Task: estimate the DD-r²SCAN result for a pair made of a Si substitutional on Hf and a Si substitutional on Hf in monoclinic hafnium oxide (net spin 1 μB at charge -1 and 0 μB at charge -2) (remark: one charge is never the lowest (negative U); such barriers missed their lab check, and real ones can be far lower).
Answer: classical capture barrier from the configuration-coordinate curves (electron capture at charge -1) 0.00 eV and Marcus capture barrier (electron capture at charge -1) 0.00 eV